First-principles data

Task: estimate the r²SCAN + SOC result for SrMnIrSi2 (I-4m2).
Answer: magnetocrystalline anisotropy constant 2.65 MJ/m³, MAE 1.5 meV per magnetic atom, magnetocrystalline anisotropy field μ₀H_A 19 T, magnetic hardness parameter √(K/(μ₀M_s²)) 5.15 and theoretical maximum energy product 25 kJ/m³

Task: estimate the r²SCAN + SOC result for Eu(SCN)2 (C2/c).
Answer: magnetocrystalline anisotropy constant 0.071 MJ/m³ and MAE 0.057 meV per magnetic atom

Q: What does r²SCAN + SOC give for TiMnAl (Amm2)?
A: The magnetocrystalline anisotropy constant is 0.016 MJ/m³ and the MAE is 0.0044 meV per magnetic atom.

Q: What does r²SCAN + SOC give for Fe2CoAuN (P4/mmm)?
A: The magnetocrystalline anisotropy constant is 0.16 MJ/m³ and the MAE is 0.020 meV per magnetic atom.

Q: What does r²SCAN + SOC give for NiGaS2 (P-4m2)?
A: The magnetocrystalline anisotropy constant is 0.55 MJ/m³ and the MAE is 0.25 meV per magnetic atom.

Q: What does r²SCAN + SOC give for Eu2IBr3 (P63mc)?
A: The magnetocrystalline anisotropy constant is 0.026 MJ/m³ and the MAE is 0.018 meV per magnetic atom.

Q: What does r²SCAN + SOC give for Mn4SnS8 (R-3m)?
A: The magnetocrystalline anisotropy constant is -0.048 MJ/m³ and the MAE is -0.020 meV per magnetic atom.

Q: What does r²SCAN + SOC give for Mn4Ni8Ga3Ge (R-3m)?
A: The magnetocrystalline anisotropy constant is 0.022 MJ/m³, the MAE is 0.0032 meV per magnetic atom, the magnetocrystalline anisotropy field μ₀H_A is 0.047 T, the magnetic hardness parameter √(K/(μ₀M_s²)) is 0.14 and the theoretical maximum energy product is 41 kJ/m³.